{"compound": "Pt2Ag2Mo3W", "space_group": "#25", "method": "PET-OMat-S (machine-learned potential)", "frequency of the lowest Γ-point optical mode (negative values denote imaginary frequencies) [cm-1]": 55.96}
{"compound": "Sb2CS", "space_group": "#160", "method": "PET-MAD-S 1.6 (machine-learned potential)", "frequency of the lowest Γ-point optical mode (negative values denote imaginary frequencies) [cm-1]": 29.27}
{"compound": "ZnAl2S2Se2", "space_group": "Cmm2", "method": "LDA", "frequency of the lowest Γ-point optical mode (negative values denote imaginary frequencies) [cm-1]": 96.18}
{"compound": "alpha-MoB2", "space_group": "P6/mmm", "system": "-2% biaxial strain in the (0001) plane", "method": "BLYP", "frequency of the lowest Γ-point optical mode (negative values denote imaginary frequencies) [cm-1]": 249.8}
{"compound": "wurtzite zinc(II) selenide", "system": "under biaxial strain of +2.4% in the (10-10) plane", "method": "PET-OMAD-S (machine-learned potential)", "frequency of the lowest Γ-point optical mode (negative values denote imaginary frequencies) [cm-1]": 53.84}
{"compound": "MoTiN2", "space_group": "#156", "method": "PET-OMat-S (machine-learned potential)", "frequency of the lowest Γ-point optical mode (negative values denote imaginary frequencies) [cm-1]": 87.49}
{"compound": "NiMn", "space_group": "#187", "method": "MEAM (force field)", "remark": "not the ground state", "frequency of the lowest Γ-point optical mode (negative values denote imaginary frequencies) [cm-1]": 136.3}
{"compound": "hcp copper", "method": "PBEsol", "frequency of the lowest Γ-point optical mode (negative values denote imaginary frequencies) [cm-1]": 110.3}
{"compound": "wurtzite aluminium nitride", "system": "+1.2% [0001]/[1-100] shear strain", "method": "RPBE+D4", "frequency of the lowest Γ-point optical mode (negative values denote imaginary frequencies) [cm-1]": 233.5, "average electronic part of the relative permittivity": 4.470, "lab value": "unstrained AlN (P63mc): electronic permittivity = 4.6"}
{"compound": "ZnCdSe2", "space_group": "#186", "system": "under biaxial strain of +1.5% in the (0001) plane", "method": "PET-OMat-S (machine-learned potential)", "frequency of the lowest Γ-point optical mode (negative values denote imaginary frequencies) [cm-1]": 32.75}
{"compound": "NiCoRuGe6", "space_group": "#156", "method": "MACE-MPA-0 (machine-learned potential)", "frequency of the lowest Γ-point optical mode (negative values denote imaginary frequencies) [cm-1]": 53.44}
{"compound": "α-lithium metaaluminate", "system": "pressure: 6 GPa", "method": "PBE", "frequency of the lowest Γ-point optical mode (negative values denote imaginary frequencies) [cm-1]": 273.2, "average electronic part of the relative permittivity": 3.086, "direction-averaged n(0)": 1.757, "extraordinary minus ordinary refractive index": -0.054, "lab value": "LiAlO2 (orthorhombic, Pna21) at ambient pressure: refractive index = 1.615 (at 589 nm, greatest principal value)"}